DFT results

## amorphous 1:3:6 indium-gallium-zinc oxide, O atom (bonded to 2 Ga and 1 Zn; 2.89 Å from the defect) at an O vacancy holding two H (charge 0; as two H on metals; the missing O was bonded to 1 Ga and 3 Zn; nearest metals Zn at 2.0 Å, Zn at 2.1 Å, Ga at 2.6 Å, Zn at 2.8 Å and Zn at 3.3 Å)
r2SCAN meta-GGA results
remark: not checked against measurements; a learned potential made the glass; with the core hole its sign may differ
O 1s binding energy shift in the initial-state approximation, relative to the O mean in the pristine film: 0.26 eV
defect-induced initial-state shift in the O 1s binding energy of the same atom: 0.25 eV

## amorphous InGaZnO4 of low density (5.53 g/cm³), O atom (bonded to 1 Ga and 2 Zn; 2.64 Å from the defect) at an O vacancy (charge +2; the missing O was bonded to 1 In, 1 Ga and 2 Zn; nearest metals Ga at 2.4 Å, In at 2.5 Å, Zn at 2.5 Å, Zn at 2.8 Å and Ga at 3.2 Å)
r2SCAN meta-GGA results
remark: not checked against measurements; a learned potential made the glass; without the cell's charged background, about 0.2 eV higher per unit of positive charge; with the core hole its sign may differ
O 1s binding energy shift in the initial-state approximation, relative to the O mean in the pristine film: 0.23 eV
defect-induced initial-state shift in the O 1s binding energy of the same atom: 0.35 eV

## amorphous 3:1:2 indium-gallium-zinc oxide, O atom (bonded to 3 In and 1 Zn; 2.88 Å from the defect) at an O vacancy holding two H (charge 0; as two H on metals; the missing O was bonded to 4 In; nearest metals In at 1.9 Å, In at 2.2 Å, In at 2.4 Å, In at 2.4 Å and Ga at 3.4 Å)
r2SCAN meta-GGA results
remark: not checked against measurements; a learned potential made the glass; with the core hole its sign may differ
O 1s binding energy shift in the initial-state approximation, relative to the O mean in the pristine film: -0.11 eV
defect-induced initial-state shift in the O 1s binding energy of the same atom: -0.13 eV

## amorphous indium gallium oxide with an atomic In:Ga ratio of 3:1, O atom (bonded to 3 In and 1 Ga; 3.95 Å from the defect) at interstitial H (charge +1; as a hydroxyl; nearest metals In at 2.5 Å, In at 2.7 Å, In at 2.7 Å, Ga at 2.8 Å and Ga at 2.9 Å)
r2SCAN meta-GGA results
remark: not checked against measurements; a learned potential made the glass; includes a lasting rearrangement of the glass; without the cell's charged background, about 0.2 eV higher per unit of positive charge; with the core hole its sign may differ
O 1s binding energy shift in the initial-state approximation, relative to the O mean in the pristine film: -0.15 eV
defect-induced initial-state shift in the O 1s binding energy of the same atom: 0.11 eV